Ag6AsPS8 in Pm; PET-MAD-S 1.6 (machine-learned potential); GH: 14.33 GPa; E_Hill: 39.04 GPa; frequency of the highest optical mode at Γ in the computed cell: 503.1 cm^-1; formation energy referenced to the Pmn21 phases of Ag3PS4 and Ag3AsS4: 0.941 meV/atom; νH: 0.362; isotropic aggregate VP: 3.715 km s⁻¹